Simulation summary

[PET-OMAD-S (machine-learned potential)] Sc₂CuSiN₄ in P-6m2: volume per atom = 11.4 A^3/atom
[r²SCAN] Zr₂Si₃C₅ in P3m1: ρ = 4.264 g/cm3, average nearest-neighbor distance ⟨d_NN⟩ = 1.960 Å, unit-cell edge length a = 3.277 Å, c-axis lattice parameter = 13.69 Å, average of the 4 shortest interatomic distances from the Zr site = 2.132 Å
[PBEsol] LaYV2O6 in P-3m1: ρ = 5.454 g/cm3, average nearest-neighbor distance ⟨d_NN⟩ = 2.031 Å, unit-cell edge length a = 3.515 Å, c-axis lattice parameter = 12.11 Å, average of the 2 shortest interatomic distances from the V site = 1.943 Å
[rev-vdW-DF2] MgGeO₂ in Pm: ρ = 3.674 g/cm3, average nearest-neighbor distance ⟨d_NN⟩ = 1.914 Å, unit-cell edge length a = 5.373 Å, b = 3.183 Å, c-axis lattice parameter = 6.822 Å, interaxial angle β in the conventional cell = 92.19 °
[PBEsol] TiSi2O6 in C222, -1% biaxial strain in the (001) plane: volume per atom = 15.7 A^3/atom
[B3PW91] SnSSe in P2/m: calculated min. direct gap = 2.046 eV
[r²SCAN] Sr₂IrVO₆ in I4/m, +1% (110) biaxial strain: c-axis lattice parameter = 7.928 Å, ρ = 7.150 g/cm3, average nearest-neighbor distance ⟨d_NN⟩ = 2.045 Å, shortest Ir nearest-neighbour distance = 2.015 Å, maximum distance from Ir to its first-shell neighbors = 2.046 Å, lattice strain Δd/d_0 of the (110) planes = -0.860 %
[LDA] InN: bulk modulus = 135 GPa [lab value: bulk modulus 125.5 GPa (wurtzite, fitted with unusually high pressure derivative 12.7, angle-dispersive X-ray diffraction)]